Calculated properties

| Formula | Space group | System | Functional | Remark | Result |
|---|---|---|---|---|---|
| vacancy-compensated Al-doped HfO2 in the antipolar Pbca structure, 6.25% Al on cation sites, 1.56% V_O on O sites | - | Hf30Al2O63 SQS supercell, one configuration, matched to the polar phase's (001) plane at 0% biaxial strain, own lowest-energy orientation | HSE06 on r2SCAN+rVV10 geometries | not checked against measurements | calculated band gap (counting any defect levels) 5.35 eV |
| gaseous BH2(NEt2) | - | name: (diethylamino)borane | B2GP-PLYP-D3(BJ)//ωB97X-D3(BJ) | - | ionisation energy (vertical) 9.34 eV |
| gas-phase dissociation AlCl2(NHtBu) → AlCl(NHtBu) + Cl | - | - | r2SCAN-D4//ωB97X-D3(BJ) | not checked against measurements | BDE(0 K) 4.96 eV |
| bond scission of adsorbed MoOBr2 that gives MoOBr* and Br* on molybdenum (110) | - | - | harmonic transition-state theory on r2SCAN+rVV10//rev-vdW-DF2 | the same calculation in rev-vdW-DF2 missed its lab check on barriers | log10 of the forward rate coefficient in s⁻¹ at 200 °C 10.2; log10 of the forward rate coefficient in s⁻¹ at 300 °C 10.5; log10 of the forward rate coefficient in s⁻¹ at 400 °C 10.7; log10 kb (s⁻¹ per site, unit coverages) at 300 °C 4.9 |
| BCl3 adsorbed on F-terminated Si(100)-(2×1) with one F per dimer atom | - | adsorbed without dissociation, 0.85/nm² | r2SCAN+rVV10 | at best metastable, as a reacted form is lower in r2SCAN+rVV10 | shortest nonbonded B···F distance between adsorbate B and surface F 2.74 Å; largest Δr(B–Cl) upon adsorption 0.009 Å |
| CH3C(C)NH2_ads on cobalt (0001) | - | - | rev-vdW-DF2 | this method missed its lab check | ΔE_form with CH4, NH3 and H2 gases as the energy reference 2.52 eV |
| clean Si(001)-2×1 having a lone carbon atom in the subsurface position just under the site | - | reaction Si2H6(g) → Si2H5* + H* (dissociative adsorption) at the two atoms of one dimer (bare Si and bare Si), periodic surface cell, 2.36 nm² | RPBE//r2SCAN+rVV10 | not checked against measurements | adsorption energy prior to reaction, negative for binding 0.17 eV; E_rxn (product vs. separated reactants) -1.72 eV |
| the gas-phase ion-pair formation e⁻ + VO(OH) → V(OH)⁺ + O⁻ + e⁻ | - | - | B2GP-PLYP-D3(BJ)//ωB97X-D3(BJ) | not checked against measurements | thermochemical threshold at 0 K 12.00 eV |
| *CHNH2 decomposition to *NH2 + *CH over the Ni/Si-terminated (010) facet of NiSi (lattice constants b < a < c) | - | - | harmonic transition-state theory on optB88-vdW//rev-vdW-DF2 | the same calculation in rev-vdW-DF2 missed its lab check on barriers | log10 of the forward rate coefficient in s⁻¹ at 200 °C 4.6; log10 of the forward rate coefficient in s⁻¹ at 300 °C 6.2; log10 of the forward rate coefficient in s⁻¹ at 400 °C 7.4; log10 kb (s⁻¹ per site, unit coverages) at 300 °C 0.3 |
| gaseous Si(OH)(OMe)2 | - | name: hydroxodimethoxosilicon | ωB97X-D3(BJ) | - | zero-point vibrational energy 2.708 eV |
| beta-gallium sesquioxide | C2/m, monoclinic | (N_O–Vac_Ga) defect complex, charge -1, spin 1/2, on the Ga site with 4 O at a mean 1.84 Å and the O site with 3 Ga at a mean 1.87 Å, about C1 symmetry, nucleus: N with 1 O at 1.34 Å and 2 Ga at 1.93 to 2.12 Å, part of the defect and with the most spin | HSE | this charge is never the stable one | ¹⁴N HFC principal value Aii (lowest in magnitude) -2.02 MHz; ¹⁴N principal hyperfine coupling constant (middle by magnitude) -4.68 MHz; largest-magnitude principal component of the nitrogen-14 hyperfine interaction 100 MHz; core spin-polarisation contribution to the ¹⁴N Fermi contact term -34.7 MHz |
| O vacancy near the interface of orthorhombic Hf0.5Zr0.5O2(100) on amorphous SiO2 | - | 1.8 Å into the orthorhombic Hf0.5Zr0.5O2 from interface 2, at a site bonded to 1 Hf + 2 Zr, Fermi level at the VBM of orthorhombic Hf0.5Zr0.5O2, against O2 molecules | HISS | one site in one model; not checked against measurements | formation energy (q = +1) 2.11 eV; formation energy (q = 0) 6.79 eV; formation energy (q = -1) 12.58 eV; formation energy (q = -2) 18.31 eV |
| reaction Mo(N(CH3)2)* + H* → Mo* + HN(CH3)2* on Si-terminated Mo3Si(110) | - | - | rev-vdW-DF2 | this method missed its lab check; the saddle is only one stage's, and another may be higher; DFT didn't follow the whole path | E_act vs. separately adsorbed reactants 1.47 eV |
| hexagonal close-packed elemental ruthenium | - | Mn_Ru | GGA-PBEsol | it may have changed its form; this method missed its lab check | ΔEf at a hydrostatic volume change ΔV/V0 = -1.5% -87 meV; ΔEf at a hydrostatic volume change ΔV/V0 = +1.5% 77 meV; change in defect formation energy at -2% biaxial strain in the (001) plane -178 meV; change in defect formation energy at +2% biaxial strain in the (001) plane 124 meV; change in defect formation energy at -1% strain under uniaxial stress along [100] -31 meV |
| bond cleavage in N2* to give 2 N* at the PtSi(011) surface terminated by Si atoms (Miller indices for b < a < c) | - | - | harmonic transition-state theory on r2SCAN+rVV10//rev-vdW-DF2 | the same calculation in rev-vdW-DF2 missed its lab check on barriers; a structure isn't fully relaxed; the surface itself rearranges; a much lower path may exist | log10 of the forward rate coefficient in s⁻¹ at 200 °C -23.3; log10 of the forward rate coefficient in s⁻¹ at 300 °C -17.6; log10 of the forward rate coefficient in s⁻¹ at 400 °C -13.6; log10 γ at 300 °C, γ = reaction probability per gas-surface collision -29.8 |
| cubic ruthenium monoaluminide | Pm-3m, cubic | freestanding 1.81 nm thick membrane with (111) surface orientation, made, 21-atomic-layer slab, Al termination on both surfaces, 300 K, current ∥ [1-21] | RPBE on rescaled r2SCAN geometries | not checked against measurements | ballistic conductance divided by width (Gb/W) 18.7 G₀/nm; area-normalized ballistic conductance 0.790 ×10¹⁵ S/m²; area-normalized ballistic conductance relative to bulk 0.594; σ/σ_bulk (same constant τ) 0.347 |